Calculated properties

vdW-DF-cx run on monoclinic Hf₂ZrGeSi₂N₈ (C2, No. 5), +2% strain along the [010] axis, no transverse cell relaxation (remark: doubtful: the differences between the cells may be largely numerical noise or rounding) finished: CBM effective mass = 0.68 m0
PBE+D3(BJ) run on monoclinic MoWS₄ (C2/m, No. 12), biaxially strained by +1% in the (100) plane, cell otherwise fixed (remark: doubtful) finished: CBM effective mass = 0.62 m0
PBE+D3(BJ) run on SiO2 (P6222) finished: CBM effective mass = 0.53 m0 [observed: SiO2 (amorphous): electron mass = 0.5 m_e (film, tunnelling effective mass, thermally grown thin oxide, Fowler-Nordheim tunnelling)]
PBE run on rhombohedral Sr₃CaPtO₆ (R3̄c, No. 167) (remark: doubtful) finished: CBM effective mass = 3.15 m0
GFN1-xTB (tight binding) run on Mo₂SSe₃, nanosheet finished: CBM effective mass = 0.58 m0
PBEsol run on rhombohedral InGa₂Al₂P₅ (R3m, No. 160), (112̄0) biaxial strain, ε = -3% finished: CBM effective mass = 0.36 m0
PBE+U run on orthorhombic TiWO₅ (Pmc2₁, No. 26) finished: CBM effective mass = 1.04 m0
vdW-DF-cx run on K2NaCl3 (I4/mmm), -1% biaxial strain in the (001) plane finished: CBM effective mass = 0.46 m0